First-principles data

According to PBE, alpha-cesium chromium trichloride in P6_3/mmc (AFM, alternating (0001) planes) has a magnetic moment of 0.00 μB/atom.
At the r²SCAN level, SbFeO2F2 in C2/c (+1% biaxial strain parallel to (100)) shows a magnetic moment of 0.00 μB/atom.
At the PBEsol level, CoZnTe2 in P-4m2 (+3% biaxial strain in the (001) plane, other dimensions held) shows a magnetic moment of 0.00 μB/atom.
According to PBEsol, BaTi3O6 in R32 has a magnetic moment of 0.20 μB/atom.
According to PBE, TiVO4 in I-4m2 (external pressure of 16 GPa) has a magnetic moment of 0.15 μB/atom.
According to PBE+U, Gd4NSe3Cl3 in P6_3mc has a magnetic moment of 0.00 μB/atom.
According to SCAN, NiPt in R-3m (spins ferromagnetic) has a magnetic moment of 0.55 μB/atom. Experimentally, NiPt (disordered, Fm-3m) has a saturation moment per atom of 0.25 μB (disordered, vibrating sample magnetometer).
At the RPBE level, rocksalt nickel(II) oxide (same cell size and shape as MnO) shows a magnetic moment of 0.99 μB/atom.
According to PBE+U, Ba4EuHf4S13 in I4/mmm has a magnetic moment of 0.32 μB/atom.
According to PBE+U, Na2MnZnF6 in P4/mmm has a magnetic moment of 0.00 μB/atom.
According to PBEsol, YBaCuFeO5 in P4mm (-2.4% biaxial strain parallel to (001)) has a magnetic moment of 0.48 μB/atom.
At the PBE level, Co4N (tetracobalt nitride) in Pm-3m (same cell size and shape as Mn4N) shows a magnetic moment of 1.28 μB/atom.
At the r²SCAN level, Co2FeCd in Fm-3m shows a magnetic moment of 1.51 μB/atom.
According to PBE, Co21Pd6Au in P4/mmm has a magnetic moment of 1.40 μB/atom.
At the PBEsol level, MnB2ZrO6 in R-3 (same cell size and shape as MgB2ZrO6) shows a magnetic moment of 0.50 μB/atom.
According to PBE, WMo2VSe8 in P-6m2 (+1.5% biaxial strain parallel to (0001)) has a magnetic moment of 0.07 μB/atom.
At the PBEsol level, MnCdCu4Si2Se8 in Pm shows a magnetic moment of 0.31 μB/atom.
At the PBE+U level, Ba3VIr2O9 in P6_3/mmc shows a magnetic moment of 0.07 μB/atom.
At the PBE+D3(BJ) level, InVTe3 in P3m1 (-2% biaxial strain parallel to (0001)) shows a magnetic moment of 0.40 μB/atom.
According to LDA, CoFe in I4_1/amd has a magnetic moment of 1.84 μB/atom. Experiment gives CoFe (Pm-3m) a saturation moment per atom of 2.5 μB (0 K).
According to rSCAN, Ni (nickel) has a magnetic moment of 0.71 μB/atom. Experiment gives Ni (Fm-3m) a saturation moment per atom of 0.6 μB (bulk value).
At the PBE level, Cr3GeN in R-3m shows a magnetic moment of 0.00 μB/atom.
At the PBEsol level, Hf2NbTiO8 in P-4m2 shows a magnetic moment of 0.04 μB/atom.
At the WC level, LuNi5 in P6/mmm (+1.2% biaxial strain parallel to (11-20)) shows a magnetic moment of 0.25 μB/atom.
According to PBEsol, Na3MoF6 in Fm-3m (external pressure of 15 GPa) has a magnetic moment of 0.30 μB/atom.
At the r²SCAN level, ilmenite-type MnGeO3 in R-3 (-2.4% uniaxial strain along [0001]) shows a magnetic moment of 0.00 μB/atom.
According to HSE06+D3(BJ), VNbO4 in P2_1 has a magnetic moment of 0.33 μB/atom.
According to PBE+U, RbMnSb in P4/nmm (same cell size and shape as CsMnSb) has a magnetic moment of 0.00 μB/atom.
According to rev-vdW-DF2, 1T-chromium diselenide (+1.5% biaxial strain parallel to (0001)) has a magnetic moment of 0.74 μB/atom.
According to PBE, a sheet of HfZrMoSe6 has a magnetic moment of 0.21 μB/atom.
According to PBEsol, a sheet of FeGa2S4 (iron thiogallate) (biaxially strained in plane by +2.25%) has a magnetic moment of 0.56 μB/atom.
According to LDA, CrMoN2 in P4/mmm has a magnetic moment of 0.50 μB/atom.